Simulation summary

Crystal  System  Theory  Remark  Result
non-crystalline Si3N4 with areal densities of 4.3 F and 4.3 NH per square nanometre  reaction N-H* + MoF6 → N-MoF5* + HF, 1.16 nm² cell, gas at 10 Pa  transition-state theory on HSE06-D3(BJ)//r²SCAN+rVV10  r2SCAN+rVV10 missed its lab check on sticking probabilities; its edge-sharing tetrahedra may be unusually reactive; one patch of a glass that a learned potential made; the slab has a lower form; with estimated vibrations  log10(net TOF / s⁻¹) at 150 °C, without competing reactions -5.5; log10(net TOF / s⁻¹) at 250 °C, without competing reactions -4.5; log10(net TOF / s⁻¹) at 350 °C, without competing reactions -3.8; log10(net TOF / s⁻¹) at 450 °C, without competing reactions -3.3
amorphous Al2O3 with 7.2 OH per nm²  reaction [CH3S]* + MoCl5 → Cl* + [CH3S]MoCl4 at a full inhibitor layer of methanethiol (bound by MeSH + OH* → CH3S* + H2O; 4.5 per nm²), 1.11 nm² cell, gas at 10 Pa  transition-state theory on r²SCAN+rVV10  not checked against measurements; from a constrained structure, not a true saddle; one patch of a glass that a learned potential made; the adsorbed product is only the whole precursor, with a bridging ligand; the products lie above the transition state; the slab has a lower form; with estimated vibrations  log10(net TOF / s⁻¹) at 250 °C, without competing reactions 4.1; log10(net TOF / s⁻¹) at 400 °C, without competing reactions 4.1; log10(net TOF / s⁻¹) at 550 °C, without competing reactions 4.0
clean (110) surface of tungsten  reaction Et2S → C4H9S* + H* (by C-H scission; Et2S = diethyl sulfide), 1.13 nm² cell, gas at 10 Pa  transition-state theory on r²SCAN+rVV10  this method missed its lab check on sticking probabilities  log10(net TOF / s⁻¹) at 150 °C, without competing reactions 4.4; log10(net TOF / s⁻¹) at 250 °C, without competing reactions 4.4; log10(net TOF / s⁻¹) at 350 °C, without competing reactions 4.3; log10(net TOF / s⁻¹) at 450 °C, without competing reactions 4.3
amorphous SiO2 film surface with an areal OH density of 4.1/nm²  reaction O-H* + HfCpCl3 → O-HfCl3* + CpH (HfCpCl3 = trichloro(cyclopentadienyl)hafnium) at a full inhibitor layer of bis(dimethylamino)dimethylsilane (bound by SiMe2(NMe2)2 + H* → SiC4H12N* + C2H7N; 2.1 per nm²), 1.45 nm² cell, gas at 10 Pa  transition-state theory on ωB97M-V//r²SCAN+rVV10  not checked against measurements; an unconfirmed saddle; one patch of a glass that a learned potential made; the separated products may be too high; the slab has a lower form; with estimated vibrations  log10(net TOF / s⁻¹) at 150 °C, without competing reactions -17.0; log10(net TOF / s⁻¹) at 250 °C, without competing reactions -14.3; log10(net TOF / s⁻¹) at 350 °C, without competing reactions -12.4
Si(100)-(2×1) surface with one OH and one H per dimer and all OH groups aligned on one side of the row  reaction O-[C3H9Si]* + Ru(EtCp)2 → O-Ru(EtCp)* + [C3H9Si]EtCp (Ru(EtCp)2 = bis(ethylcyclopentadienyl)ruthenium) at a full inhibitor layer of (dimethylamino)trimethylsilane (bound by SiMe3(NMe2) + H* → SiC3H9* + C2H7N; 3.4 per nm²), 1.18 nm² cell, gas at 10 Pa  transition-state theory on optB88-vdW//r²SCAN+rVV10  not checked against measurements; crowded by its periodic images; from a constrained structure, not a true saddle; the final products' energy is unknown; with estimated vibrations  log10(net TOF / s⁻¹) at 150 °C, without competing reactions -74.0; log10(net TOF / s⁻¹) at 250 °C, without competing reactions -60.5; log10(net TOF / s⁻¹) at 350 °C, without competing reactions -51.3
clean (0001) surface of ruthenium  reaction EtOH → C2H5O* + H* (by C-H scission; EtOH = ethanol), 1.01 nm² cell, gas at 10 Pa  transition-state theory on rev-vdW-DF2//r²SCAN+rVV10  this method missed its lab check on sticking probabilities; assumes that the H is carried off  log10(net TOF / s⁻¹) at 150 °C, without competing reactions 3.5; log10(net TOF / s⁻¹) at 250 °C, without competing reactions 2.8; log10(net TOF / s⁻¹) at 350 °C, without competing reactions 2.3; log10(net TOF / s⁻¹) at 450 °C, without competing reactions 2.0
amorphous Ta2O5 film surface with an areal OH density of 4.7/nm²  reaction O-H* + Ru(EtCp)2 → O-Ru(EtCp)* + EtCpH (Ru(EtCp)2 = bis(ethylcyclopentadienyl)ruthenium) at a full inhibitor layer of aniline (bound by aniline + OH* → C6H6N* + H2O; 3.9 per nm²), less one molecule per cell,, 1.27 nm² cell, gas at 10 Pa  transition-state theory on ωB97M-V//r²SCAN+rVV10  not checked against measurements; crowded by its periodic images; from a constrained structure, not a true saddle; one patch of a glass that a learned potential made; the product can fall back, so it assumes a further step that takes 1 s; the slab has a lower form; with estimated vibrations  log10(net TOF / s⁻¹) at 150 °C, without competing reactions -20.7; log10(net TOF / s⁻¹) at 250 °C, without competing reactions -17.1; log10(net TOF / s⁻¹) at 350 °C, without competing reactions -13.6
clean (110) surface of molybdenum  reaction Mo(cht)(CO)3 → Mo(cht)(CO)2* + CO* (Mo(cht)(CO)3 = tricarbonyl(cycloheptatriene)molybdenum) at a full inhibitor layer of butylphosphonic acid (bound by BuPO3H2 → PC4H10O3* + ½ H2; 5.9 per nm²), less one molecule per cell,, 1.54 nm² cell, gas at 10 Pa  transition-state theory on rev-vdW-DF2//r²SCAN+rVV10  not checked against measurements; from a constrained structure, not a true saddle; the final products' energy is unknown; the inhibitors move aside, over an unknown barrier; the reference layer relaxed to a lower form; with estimated vibrations  log10(net TOF / s⁻¹) at 150 °C, without competing reactions -94.6; log10(net TOF / s⁻¹) at 250 °C, without competing reactions -77.4; log10(net TOF / s⁻¹) at 350 °C, without competing reactions -65.6
amorphous TiO2 with 4.1 OH per nm²  reaction Ru(tmm)(CO)3 → Ru(tmm)(CO)2* + CO (Ru(tmm)(CO)3 = tricarbonyl(trimethylenemethane)ruthenium) at a full inhibitor layer of trimethoxy(propyl)silane (bound by Si(nPr)(OMe)3 + H* → SiC5H13O2* + CH4O; 2.0 per nm²), less one molecule per cell,, 1.46 nm² cell, gas at 10 Pa  transition-state theory on r²SCAN+rVV10  not checked against measurements; an unconfirmed saddle; one patch of a glass that a learned potential made; with estimated vibrations  log10(net TOF / s⁻¹) at 150 °C, without competing reactions -16.3; log10(net TOF / s⁻¹) at 250 °C, without competing reactions -13.4; log10(net TOF / s⁻¹) at 350 °C, without competing reactions -11.3
Si0.5Ge0.5(100)-2×1 surface with one chlorine atom bonded to each end of every dimer  reaction Cl* + GeH4 → H* + GeH3Cl, 1.22 nm² cell, gas at 10 Pa  transition-state theory on optB88-vdW//r²SCAN+rVV10  r2SCAN+rVV10 missed its lab check on sticking probabilities; one random arrangement of the alloy  log10(net TOF / s⁻¹) at 150 °C, without competing reactions -11.6; log10(net TOF / s⁻¹) at 250 °C, without competing reactions -9.0; log10(net TOF / s⁻¹) at 350 °C, without competing reactions -7.3; log10(net TOF / s⁻¹) at 450 °C, without competing reactions -6.0
TiN(100) (clean surface)  reaction Mo(NtBu)2(NMe2)2 → Mo(NtBu)2(NMe2)* + NMe2* (Mo(NtBu)2(NMe2)2 = bis(tert-butylimido)bis(dimethylamido)molybdenum) at a full inhibitor layer of ethanol (bound by EtOH → C2H5O* + ½ H2; 6.7 per nm²), 1.78 nm² cell, gas at 10 Pa  transition-state theory on rev-vdW-DF2//r²SCAN+rVV10  not checked against measurements; from a constrained structure, not a true saddle; the final products' energy is unknown; with estimated vibrations  log10(net TOF / s⁻¹) at 150 °C, without competing reactions -51.4; log10(net TOF / s⁻¹) at 250 °C, without competing reactions -43.0; log10(net TOF / s⁻¹) at 350 °C, without competing reactions -37.2
amorphous HfO2 with 6.7 OH per nm²  reaction O-H* + MoO2Cl2 → O-MoO2Cl* + HCl, 1.19 nm² cell, gas at 10 Pa  transition-state theory on r²SCAN+rVV10  this method missed its lab check on sticking probabilities; a lower path may exist; one patch of a glass that a learned potential made; with estimated vibrations  log10(net TOF / s⁻¹) at 150 °C, without competing reactions 4.0; log10(net TOF / s⁻¹) at 250 °C, without competing reactions 4.2; log10(net TOF / s⁻¹) at 350 °C, without competing reactions 4.2; log10(net TOF / s⁻¹) at 450 °C, without competing reactions 4.1
bare Cu(111)  reaction [C2H2N3]* + HfCl4 → Cl* + [C2H2N3]HfCl3* at a full inhibitor layer of 1,2,4-triazole (bound by triazole → C2H2N3* + ½ H2; 5.4 per nm²), 1.48 nm² cell, gas at 10 Pa  transition-state theory on optB88-vdW//r²SCAN+rVV10  not checked against measurements; from a constrained structure, not a true saddle; the product can fall back, so it assumes a further step that takes 1 s; the top may be a constrained point on the way into the layer; with estimated vibrations  log10(net TOF / s⁻¹) at 150 °C, without competing reactions -7.4; log10(net TOF / s⁻¹) at 250 °C, without competing reactions -5.9; log10(net TOF / s⁻¹) at 350 °C, without competing reactions -4.9
clean (0001) surface of cobalt  reaction Hf(NMe2)4 → C8H23HfN4* + H* (by C-H scission; Hf(NMe2)4 = tetrakis(dimethylamido)hafnium) at a full inhibitor layer of aniline (bound by aniline → C6H6N* + ½ H2; 2.0 per nm²), 1.47 nm² cell, gas at 10 Pa  transition-state theory on r²SCAN+rVV10  not checked against measurements; an unconfirmed saddle; assumes that the H is carried off; the inhibitors move aside, over an unknown barrier; with estimated vibrations  log10(net TOF / s⁻¹) at 150 °C, without competing reactions -2.5; log10(net TOF / s⁻¹) at 250 °C, without competing reactions -3.1; log10(net TOF / s⁻¹) at 350 °C, without competing reactions -3.5
bare cubic TaN(100), distorted  reaction BuPO3H2 → O2P(OH)Bu* + H* (by O-H scission, on the surface's metal atoms; BuPO3H2 = butylphosphonic acid), 1.54 nm² cell, gas at 10 Pa  transition-state theory on optB88-vdW//r²SCAN+rVV10  r2SCAN+rVV10 missed its lab check on sticking probabilities; a structure isn't fully relaxed; its electronic state is in doubt; the adsorbed molecule has all but reacted; the ideal slab's distortion is peculiar to this cell; with estimated vibrations  log10(net TOF / s⁻¹) at 150 °C, without competing reactions 4.2; log10(net TOF / s⁻¹) at 250 °C, without competing reactions 4.3; log10(net TOF / s⁻¹) at 350 °C, without competing reactions 4.3; log10(net TOF / s⁻¹) at 450 °C, without competing reactions 4.2
Cu2O(100) with a bridging OH density of 5.6 nm⁻², as a model of the native oxide on Cu  reaction [C4H9S]* + MoCl5 → Cl* + [C4H9S]MoCl4 at a full inhibitor layer of butanethiol (bound by BuSH + OH* → C4H9S* + H2O; 5.6 per nm²), 1.43 nm² cell, gas at 10 Pa  transition-state theory on rev-vdW-DF2//r²SCAN+rVV10  not checked against measurements; a higher saddle may lie on the way; a surface atom is drawn up, over an unknown barrier; from a constrained structure, not a true saddle; includes a rearrangement of the surface; other bonds change too; the adsorbed precursor is ionized, so this holds only at about one per cell; the top may be a constrained point on the way into the layer; with estimated vibrations  log10(net TOF / s⁻¹) at 250 °C, without competing reactions -21.6; log10(net TOF / s⁻¹) at 400 °C, without competing reactions -16.7; log10(net TOF / s⁻¹) at 550 °C, without competing reactions -13.6